Computed values

We ran DFT (LDA) on TaTiAl10 (R-3) (-0.5% biaxial strain in the (11-20) plane) and found that its near-Fermi-level density of states (DOS, window half-width ≈ 0.4 eV) is 0.454 states/eV per atom.

We ran r²SCAN+D3(BJ) on C$_{2}$N$_{4}$O$_{4}$Se$_{3}$ (C2/c) and found that its m$_{e}$* is 2.11 m0.

When ZrRh (Pm$\bar{3}$m) is calculated with DFT-PBEsol, the bulk modulus K is 181 GPa.

When BaPbNCl (Pmm2) (pressure: 4.5 GPa) is calculated with vdW-DF3-opt1, the calculated bandgap is 0.0 eV.